Computed values

According to r2SCAN+rVV10, wurtzite ZnO with Mg on 50% of the cation sites ((0001) film at -3% biaxial strain, one quasi-random Zn24Mg24O48 cell, lowest unconstrained path found for polarization reversal in 48 formula units) has a volume per cation site at the transition state of 23.29 Å³, an axial ratio c/a at the transition state of 1.721 and a calculated band gap (at the transition state) of 2.4 eV. At the transition-state theory on rev-vdW-DF2//r2SCAN+rVV10 level, the reaction Hf(NMe2)4 → C8H23HfN4* + H* (by C-H scission; Hf(NMe2)4 = tetrakis(dimethylamido)hafnium) at a full inhibitor layer of aniline (bound by aniline → C6H6N* + ½ H2; 4.3 per nm²) on pristine NiAl(110) (lateral cell area 0.92 nm², under 10 Pa of gas) (remark: not checked against measurements; a higher saddle may lie on the way; an unconfirmed saddle; the inhibitors move aside, over an unknown barrier; with estimated vibrations) shows an Arrhenius activation energy of the reaction from the adsorbed state at 250 °C of 3.09 eV, a decadic logarithm of the rate coefficient in s⁻¹ for reaction out of the adsorbed state at 250 °C of -21.2, a lg(k_rev/s⁻¹), T = 250 °C of -5.8 and a log10 of the reactive sticking probability at 250 °C of -34.9. According to optB88-vdW//rev-vdW-DF2, IrH(PF3)4 adsorbed on Ir(111) precovered with 5.0 O per nm² (1.61 nm² cell) (remark: the same calculation in rev-vdW-DF2 missed its lab check on clean surfaces) has an adsorption energy E_ads (negative = bound) of -0.95 eV. At the r2SCAN+rVV10 level, a single Ru adatom on Cu(111) with Au in a quarter of its top layer (remark: not checked against measurements; the added element's arrangement is assumed) shows a lowest-barrier direction's hop activation energy of 0.329 eV. According to PW6B95-D3(BJ)//ωB97X-D3(BJ), the gas-phase ligand-exchange reaction HfI4 + AlCl3 → HfClI3 + AlCl2I (remark: not checked against measurements) has a ΔH_rxn at 298 K of -2.1 kJ mol⁻¹. At the r2SCAN level, an O vacancy near the interface of amorphous Al2O3 on amorphous InGaZn4O7 (0.2 Å into the amorphous Al2O3 from interface 1) (remark: one site in one model; one charge is only metastable; a nearby site is lower; a lower state of another sort isn't counted; a lower structure may be missing; the same calculation in HSE06 missed its lab check) shows an ε(+2/+1) − E_VBM, a-InGaZn4O7 of 1.98 eV and an ε(+2/0) − E_VBM, a-InGaZn4O7 of 1.61 eV. At the ωB97M-V/SMD//B3LYP-D4 level, the second intermediate in the aqueous cleavage of the Si-N bond of Si(OH)F2-NHSiH3 (a cluster model of silicon nitride) by F⁻ (3 further explicit waters, etchant at 1 mol/L, associative path; at this point: adduct) shows a Wiberg bond order (WBO) of the silicon–nitrogen bond to the leaving group of 0.42, an intrinsic atomic orbital (IAO) charge on the Si center of 1.94 e and an IAO charge on the leaving N of -0.96 e. According to PBE0-D3(BJ)/SMD//B3LYP-D4 with no outer waters, [Co(H2O)6]^3+ + SO4^2- = [Co(SO4)(H2O)5]^+ + H2O (aqueous) (ligand, in any protonation state: sulfate) (remark: the same calculation in ωB97M-V/SMD missed its lab check; the method's mean absolute error on like measurements is 8.8 log units) has a log10 of the complex formation constant at 25 °C of 21.7. According to HSE06-D3(BJ)//r2SCAN+rVV10, the reaction MoO2Cl2 → MoO2Cl* + Cl* at a full inhibitor layer of acetic acid (bound by AcOH + OH* → C2H3O2* + H2O; 5.7 per nm²) on wurtzite CoO(0001) with 5.7 bridging OH per nm² (a model of cobalt's native oxide) (1.40 nm² cell) (remark: not checked against measurements; from a constrained structure, not a true saddle; its electronic state is in doubt) has an activation barrier from the adsorbed state of 1.10 eV. According to r2SCAN+rVV10, polar orthorhombic (Pca21) HfO2 with La on 6.25% of the cation sites and Ta on 6.25% of the cation sites (cell and ions relaxed to zero stress, single Hf28La2Ta2O64 SQS cell, single-domain state, 1 along the long axis, 3 along P measured from the fluorite phase) has a clamped-ion term e33^(0) of 0.62 C m⁻², an internal-strain term of e33 of -2.21 C m⁻² and a clamped-ion elastic stiffness constant c33 of 444 GPa. According to rev-vdW-DF2, the reaction CH2C(CH2)C(CH)CH* → CH2C(CH2)CCH* + CH* on Ru/Si-terminated CsCl-type RuSi(110) (remark: not checked against measurements; the surface itself rearranges) has a surface reaction energy ΔE, each adsorbate in its own cell of 0.47 eV. At the rev-vdW-DF2//r2SCAN+rVV10 level, AlCl3 adsorbate on a hydroxylated monoclinic ZrO2(-111) surface with a bridging OH coverage of 4.5 per nm² (molecularly adsorbed at 0.75 per nm²) (remark: not checked against measurements; a bond of the surface opens) shows a binding energy relative to ½ Al2Cl6 (negative = more stable than ½ Al2Cl6) of -2.64 eV. At the rev-vdW-DF2 level, an ordered monolayer of the carboxylic acid C12H24O3 (R-COOH → RCOO* + H*, R = 11-hydroxyundecyl, H* on a surface anion) on bare Cu2O(111) (4.84 molecules per nm², 3 per cell) (remark: this kind of calculation missed its lab check; a non-stoichiometric surface may be more stable; not every molecule is bonded to the surface; protons moved, so the layer isn't quite the equation's product; includes a rearrangement of the surface) shows a z_max(molecules) − z_max(uncoated surface), excluding H atoms of 14.9 angstrom. At the HSE06 level, vanadium at an interstitial site in zinc-blende SiGe (ordered alloy, ground-state structure in each charge state) (remark: the spin is unsure; not checked against measurements) shows a relaxation volume of the defect with charge +1, electron chemical potential at the VBM of 9.9 Å³, a relaxation volume ΔV_rel of the +1 charge state, Fermi energy at the conduction band edge of 7.1 Å³, a lower bound over defect orientations of the formation energy change per unit tensile biaxial strain in the (001) plane, charge +1, Fermi level at VBM of -82 meV/%, a largest (most positive) strain derivative of the formation energy among defect orientations, (001) biaxial tension, charge state +1, Fermi level at the valence band maximum of -61 meV/%, a strain derivative of the defect formation energy for uniaxial stress along [110] (tensile strain positive), charge state +1, E_F at the VBM, minimum over defect orientations of -39 meV/% and a strain coefficient of the formation energy (tension positive) for uniaxial loading along [110] with free lateral relaxation, most positive over orientations, charge +1, Fermi level at E_V of -29 meV/%. According to LAK on r2SCAN geometries, an O atom (neighbours Zn at 1.96 Å (which has 4 O), Zn at 2.23 Å (5 O), In at 2.24 Å (4 O), In at 2.28 Å (6 O); 2.89 Å from the defect) at an O vacancy holding one H (charge +1; as H on metal; the missing O was bonded to 2 In and 1 Ga; nearest metals In at 2.1 Å, In at 2.4 Å, Zn at 2.6 Å, Ga at 2.7 Å and Zn at 3.1 Å) in amorphous indium gallium zinc oxide with an atomic ratio of In:Ga:Zn = 2:1:1 (remark: such values missed their lab check; a learned potential made the glass; the sign means little, as η is near 1) has a ¹⁷O C_Q of -0.98 MHz and an EFG asymmetry parameter η of 0.99. At the rev-vdW-DF2 level, CH3I adsorbed on the Al/Ir termination of IrAl(110) shows a ΔZPE_ads of 0.02 eV, a Bader charge on the adsorbate (net) of 0.19 e, a work function change upon adsorption at one adsorbate per 1.02 nm² of -0.90 eV and a largest harmonic frequency of the adsorbed species of 3098 cm^-1.